Simulation summary

Crystal; Space group; Theory; Result
LaGeSbO6; P312; r²SCAN; B0 154 GPa
(111̄)-oriented CdO₆Pb₂Te surface; C2/c; r²SCAN; surface energy σ 0.70 J m-2